DFT results

HSE06 predicts that a thin film exposing the (110) face of W₃GeSi₅ (thickness ~9 Å, Pd replacing the outermost Ge atoms) has a computed Eg of 0.00 eV. PBEsol gives In substituting for Mg in MgCo2B2 [I4/mmm] (1 in 5) a density of electronic states g(E) within roughly 0.4 eV on either side of the Fermi level of 0.282 states/eV per atom. MACE-MPA-0 (machine-learned potential) gives a Cu(Mg) center in Ca₄MgAu [#216] (sublattice concentration 1/4) a substitution energy E_sub of 0.43 eV. r²SCAN gives the (100) surface plane of HfCo₂B₂ [#139] (3.4 Å slab) a density of electronic states g(E) within roughly 0.2 eV on either side of the Fermi level of 1.057 states/eV per atom. LDA predicts that the (11-20) surface plane of NiAl₆ [#148] (11.0 Å slab) has a work function φ of 4.17 eV. r²SCAN-L gives the (101) surface plane of Hf₂Ni₂Ga [#127] (11.8 Å slab) (remark: doubtful: it includes the strain energy of another functional's geometry) a surface energy σ of 2.02 J/m^2. r²SCAN+D3(BJ) predicts that a sheet of PdV2Te6 [C2/m] (1 layer) has an average nearest-neighbor distance ⟨dNN⟩ of 2.677 Å, a thickness between the outermost atoms of 3.706 Å, an a-axis length of 3.670 Å and a lattice constant b of 19.60 Å. r²SCAN gives MgSc2Pd3 [P-3m1] an a-axis length of 4.611 Å, a unit-cell parameter c of 11.24 Å, a D_calc of 6.952 g/cm³, an average nearest-neighbor distance ⟨dNN⟩ of 2.786 Å and a minimum interatomic distance of 2.766 Å. MACE-MPA-0 (machine-learned potential) predicts that a neutral Fe(Ni) center (site 4 of 5) in Fe₃PtNi₈ [#10] (24-site supercell, all Δμ = 0 relative to the elemental phases) has a defect formation energy of 0.21 eV. PBEsol predicts that Na₃PuO₄ [#69] has a maximum spin magnetic moment on a single atom of 2.619 μB. vdW-DF3-opt2 gives Ru substituting for Cd in CdSiP2 [I-42d] (1 in 8) a substitution energy E_sub of 1.26 eV. HSE06 predicts that the (11-20) surface plane of CoPt₂Ni₃ [#156] (7.9 Å slab) has a work function φ of 4.63 eV. AM05 predicts that a neutral Fe(Pt) center (next to 2 Fe and 10 Ni) in FePt₃Ni₈ [#10] (24-site supercell, all Δμ = 0 relative to the elemental phases) (remark: doubtful: it includes the strain energy of another functional's geometry) has a defect formation energy of 0.49 eV. r²SCAN predicts that TlTe [#15] has an a-axis length of 14.57 Å, a lattice constant b of 13.20 Å and a unit-cell parameter c of 6.181 Å. optPBE-vdW gives W substituting for Co in B2 CoFe [Pm-3m] (1 in 16) a density of electronic states g(E) within roughly 0.4 eV on either side of the Fermi level of 1.016 states/eV per atom, a spin polarisation near the Fermi level of -57.73 %, a M_tot per cell of 65.62 μB and a maximum spin magnetic moment on a single atom of 2.634 μB. LDA gives K2Ag2GeS4 [Fddd] a computed Eg of 1.57 eV. PBEsol gives a Te(S) center in Nb₅S₄ [#87] (sublattice concentration 1/12) a density of electronic states g(E) within roughly 0.4 eV on either side of the Fermi level of 0.505 states/eV per atom. HSE06+D3(BJ) gives a Si(Sn) center in SnSe₅ [#12] (sublattice concentration 1/6) (remark: doubtful: it includes the strain energy of another functional's geometry) a substitution energy E_sub of 0.05 eV. MS1 predicts that Ta substituting for W in Sc2W2C3 [P-1] (1 in 10) has a density of electronic states g(E) within roughly 0.4 eV on either side of the Fermi level of 0.319 states/eV per atom. r²SCAN predicts that a Bi(Te) center in CsAgCdTe₂ [#119] (dopant: Bi, 25%) has a unit-cell parameter c of 16.43 Å, an average distance from the dopant site to its 4 nearest neighbors of 2.921 Å and a relative change in volume per atom of 0.568 %. HSE06 predicts that the (100) surface plane of GeSiCSn [#25] (9.0 Å slab) (remark: doubtful: it includes the strain energy of another functional's geometry) has a surface energy σ of 0.90 J/m^2. r²SCAN gives the (10-10) surface plane of Ba₂MgF₆ [#164] (5.0 Å slab) a computed Eg of 5.41 eV. PBEsol gives a Cr(Si) center in BaSiO₃ [#19] (sublattice concentration 1/8) (remark: doubtful: two programs disagree under PBEsol) a maximum spin magnetic moment on a single atom of 1.500 μB. PBEsol gives the (0001) surface of Ta5W2 [R-3m] (13.0 Å film) a surface energy σ of 3.46 J/m^2.